Simulation summary

Hf3Ti2W (space group No. 65) by HSE06 -> DOS within ~0.4 eV of E_F 0.890 states/eV per atom